1. LiFeAsO4 in Pc: r²SCAN+U (remark: the magnetic order is undecided) magnetic moment 0.00 μB/atom
2. Pb2CoTaO6 in Imm2, orthorhombic: r²SCAN+U magnetic moment 0.00 μB/atom
3. HgPdCl4 in P-421m: r²SCAN+rVV10 magnetic moment 0.00 μB/atom
4. Nb2Ni3CdSn3 in I-4m2: r2SCAN meta-GGA magnetic moment 0.00 μB/atom
5. LiSrScF6 in P-31c, trigonal: r2SCAN meta-GGA magnetic moment 0.00 μB/atom
6. Li12Si3B2 in R-3m: DFT (PBE) magnetic moment 0.00 μB/atom
7. ZrWB2 in Amm2, orthorhombic: DFT (PBE) magnetic moment 0.00 μB/atom
8. TlLuSn2S4 in Cmmm, orthorhombic: r²SCAN+rVV10 magnetic moment 0.00 μB/atom
9. MnFeP4 in P2/m, monoclinic: DFT (PBE) magnetic moment 0.17 μB/atom
10. ReCoNi2 in Pmmn: r2SCAN meta-GGA magnetic moment 0.00 μB/atom
11. LiPdPb in Cmcm, orthorhombic: r2SCAN meta-GGA magnetic moment 0.00 μB/atom
12. Ca4Ni3B4N4 in P-42m: DFT (PBE) magnetic moment 0.00 μB/atom
13. Dy2O2ICl in Cmcm: DFT (PBE) (remark: 4f moments left out) magnetic moment 0.00 μB/atom
14. Tl2NiCoCl6 in Pmma, orthorhombic: r²SCAN+U magnetic moment 0.00 μB/atom
15. MnTaAsO2 in Cmcm: r2SCAN meta-GGA magnetic moment 0.00 μB/atom
16. CoMnSe2 in I-42d: r²SCAN+rVV10 magnetic moment 0.50 μB/atom